According to LAK on r2SCAN geometries, an O atom (bonded to 1 In and 2 Ga; 2.96 Å from the defect) at an O vacancy holding one H (charge +1; as H on metal; the missing O was bonded to 2 In, 1 Ga and 1 Zn; nearest metals Ga at 1.8 Å, Zn at 2.2 Å, In at 2.6 Å, In at 2.8 Å and Ga at 3.3 Å) in melt-quenched amorphous InGaZnO4 (quench rate 270 K/ps) (remark: such values missed their lab check; a learned potential made the glass) has a NQCC C_Q for ¹⁷O of 5.29 MHz.